Q: What does r2SCAN+U give for monoclinic Na2LaCeTi4O12 (C2, No. 5)?
A: The La quadrupolar coupling magnitude is 40.3 MHz and the highest La NQR frequency is 8.63 MHz.

Q: What does r2SCAN give for tetragonal Ta2Ir2InSb (I-42d, No. 122)?
A: The In quadrupolar coupling magnitude is 16.0 MHz, the highest In NQR frequency is 2.67 MHz, the Sb-site V_zz is 1.17 ×10²¹ V/m², the asymmetry parameter of the electric field gradient at Sb is 0.00, the Sb quadrupolar coupling magnitude is 15.4 MHz and the highest Sb NQR frequency is 4.62 MHz.